First-principles data

Calculations on a Zn atom (bonded to 4 O; 3.96 Å from the defect) at an O vacancy holding two H (charge +2; as one H on metal and a hydroxyl; the missing O was bonded to 1 Ga and 3 Zn; nearest metals Ga at 1.8 Å, Zn at 1.9 Å, Zn at 2.5 Å, Ga at 3.2 Å and Zn at 3.2 Å) in amorphous oxide of Ga and Zn in the atomic ratio 1:5 with HSE06 on r²SCAN geometries (remark: such values missed their lab check; a learned potential made the glass) yield a C_Q(⁶⁷Zn) of 22.3 MHz.
With r²SCAN with semicore states, we obtain for a Zn atom (bonded to 4 O at 1.91 to 2.02 Å) in amorphous oxide of In and Zn in the atomic ratio 1:5 (quenched, defect-free, sample ID 5) (remark: such values missed their lab check; a learned potential made the glass) a C_Q(⁶⁷Zn) of -15.5 MHz.